First-principles data

r2SCAN meta-GGA run on V_O with added H near the a-Al₂O₃/a-In₃GaZn₂O₈ interface, 1.3 Å from interface 1 on the amorphous In₃GaZn₂O₈ side (remark: one site in one model; one charge is only metastable; the passivant doesn't stay bonded at the defect; includes a wider rearrangement of the stack; the same calculation in HSE06 missed its lab check) finished: trap energy E_T − E_V for the +3/+2 transition, with respect to the a-In₃GaZn₂O₈ valence band = 2.56 eV
HISS run on Al on In's site near the interface of amorphous HfO2 on amorphous In3GaZn2O8, 1.5 Å into the amorphous In3GaZn2O8 from interface 1 (remark: one site in one model; a metastable level in HSE06; the same calculation in HSE06 missed its lab check) finished: trap energy E_T − E_V for the +1/0 transition, with respect to the a-In₃GaZn₂O₈ valence band = 1.02 eV